With r2SCAN, we obtain for Pt3Ga5Si (C2/c) a nearest neighbours (Pt–Si) of 2.46 Å and a nearest neighbours (Pt–Ga) of 2.54 Å.